Simulation summary

Within r2SCAN, without spin-orbit coupling, averaged at 300 K, over all directions, chalcopyrite SnMgP2 is found to have an average hole effective mass of 0.62 m_e.